{"formula": "Co₅Fe₄", "sg": "I4/mmm, tetragonal", "case": "(110) surface plane, 11.9 Å thick film", "xc": "EV93", "N(E) within ~0.2 eV of E_F [states/eV per atom]": 0.737, "spin polarization around the Fermi energy [%]": -65.26, "largest single-site spin moment (m_max) [μB]": 2.930}
{"formula": "In₆Mg₅Sr", "sg": "Cmmm, orthorhombic", "case": "(010) surface plane, 7.1 Å thick film", "xc": "PBEsol", "surface energy per unit area [J/m2]": 0.7}
{"formula": "Ta₄HfSi₃", "sg": "I4/mcm, tetragonal", "case": "(101) surface plane, 9.0 Å thick film", "xc": "HISS", "remark": "doubtful: it includes the strain energy of another functional's geometry", "surface energy per unit area [J/m2]": 2.1}
{"formula": "Ga₃AlIn₆P₁₀", "sg": "C2, monoclinic", "xc": "GFN1-xTB (tight binding)", "B_0 [GPa]": 71}
{"formula": "CrCuSrAs₂", "sg": "I4̄m2, tetragonal", "case": "(100) surface plane, 6.0 Å thick film", "xc": "r2SCAN", "net spin moment [μB/atom]": 0.6}
{"formula": "Bi₄Ca₄RbKCs₂", "sg": "I4mm, tetragonal", "xc": "r2SCAN", "volume per atom [Å³ per atom]": 44}
{"formula": "HfBeSi", "sg": "P6₃/mmc, hexagonal", "case": "(112̄0) surface plane, 3.7 Å thick film", "xc": "LDA", "workfunction [eV]": 4.5}
{"formula": "Sc₈As₃PSe₄", "sg": "R3̄m, rhombohedral", "xc": "SevenNet-0 (machine-learned potential)", "Debye temperature from elastic wave velocities [K]": 318.8}
{"formula": "MoHf₂SnS₈", "sg": "C2/m, monoclinic", "case": "neutral sulfur-site vacancy (next to 2 Hf and 1 Sn), 24-atom supercell, referenced to the pure elements", "xc": "HSE06", "remark": "doubtful: it includes the strain energy of another functional's geometry", "defect formation energy [eV]": 2.1}
{"formula": "ZnVHf₂", "sg": "P4/mmm, tetragonal", "case": "(110) surface plane, 11.6 Å thick film", "xc": "PBEsol", "mean NN distance [angstrom]": 2.717, "slab thickness between the outermost nuclei [angstrom]": 9.306, "shortest nearest-neighbor distance [angstrom]": 2.613}
{"formula": "SrLiP", "sg": "Pnma, orthorhombic", "xc": "mTASK", "average electron effective mass [mₑ]": 0.55}
{"formula": "Al₆InScN₈", "sg": "P3m1, trigonal", "case": "neutral aluminum-site vacancy (site 3 of 6), 48-atom host supercell", "xc": "r2SCAN", "average outward breathing displacement of the defect's nearest neighbours [angstrom]": 0.280, "maximum atomic displacement in the host lattice [angstrom]": 0.298}